Calculated properties

[SevenNet-l3i5 (machine-learned potential)] monoclinic intermetallic Au6Ag2In in C2/m, monoclinic: ΔHf = -0.08 eV/atom
[r2SCAN] tetragonal intermetallic MgAu5Cu4 in P4/mmm, tetragonal: ΔHf = -0.17 eV/atom
[PET-MAD-S 1.6 (machine-learned potential)] monoclinic ZnCd3S3Te in Pm, monoclinic: ΔHf = -0.78 eV/atom
[PET-OMat-S (machine-learned potential)] orthorhombic ordered Hf1.5Zr0.5Co in Pmc21, orthorhombic: ΔHf = -0.31 eV/atom